Computed values

| formula | space group | system | method | result |
|---|---|---|---|---|
| B11 TiAu | P4/nmm | Ag substituting for Au, 1 in 16 | PET-OMat-S (machine-learned potential) | substitution energy 0.75 eV |
| Ca3STe2 | P63/mmc | neutral S vacancy (V(S)), 36-atom cell | HSE06 hybrid DFT | average nearest-neighbor outward relaxation at the defect site 0.071 angstrom; max. displacement of host atoms 0.074 angstrom |